DFT results

When the band of the O-H stretch of weakly hydrogen-bonded OH bonded to Si (the higher in wavenumber of 2 such; 2 modes per cell) at the reacting site before the step Hf-O-H* + ZrCl4 → Hf-O-ZrCl3* + HCl (earlier: HfCl4 binds at O-H and loses Cl as HCl, then H2O replaces the grafted group's Cl with OH, releasing HCl (three times)) on α-cristobalite SiO2(101) slab bearing 4.9 single silanols (≡Si-OH) per square nanometer of surface (1.6 nm² supercell) is calculated with r2SCAN+rVV10 (remark: not checked against measurements), the IR intensity per cell from the dynamic dipole normal to the surface is 17 km/mol.
We ran rev-vdW-DF2 on the band of the Si-H stretch of SiH bonded to three Si (one mode per cell) at the reacting site after the step SnH4(g) → SnH3* + H* (at neighbouring atoms of two dimers in one row (bare Si and bare Ge)) on clean Si(001)-2×1 (2.4 nm² cell) (remark: not checked against measurements; the product may have lower forms) and found that its IR intensity per cell from the dynamic dipole normal to the surface is 11 km/mol.